DFT results

## Si$_{0.5}$Ge$_{0.5}$(100)-(2×1):H surface (one H per dimer atom), reaction Si-H* + Sn(NMe2)4 → Si-Sn(NMe2)3* + HNMe2 (ligand exchange on a hydrogen-ended surface), 1.22 nm² surface cell
r²SCAN+rVV10 results
remark: one random arrangement of the alloy
zero-point correction to the adsorption energy before reaction: 0.01 eV
zero-point correction to the reaction energy (from the separated reactants to the separated products): 0.09 eV

## otherwise H-terminated Si(001)-(2×1), reaction Ga(CH3)3(g) → Ga(CH3)2* + CH3* (dissociative adsorption) at neighbouring atoms of two dimers in one row (bare Si and bare Si), 2.36 nm² surface cell
r²SCAN+rVV10 results
zero-point correction to the adsorption energy before reaction: 0.00 eV
zero-point correction to the reaction energy (from the separated reactants to the product): 0.06 eV

## H-Ge(110) surface with each top Ge atom singly terminated, etch step (*Ge)(*GeH)2Ge• + CF3I(g) → (*Ge)(*GeH)2GeI + CF3(g) (the dangling bond taking I from CF3I), 1.36 nm² surface cell
r²SCAN+rVV10 results
zero-point correction to the adsorption energy before reaction: 0.01 eV
zero-point correction to the reaction energy (from the separated reactants to the separated products): -0.02 eV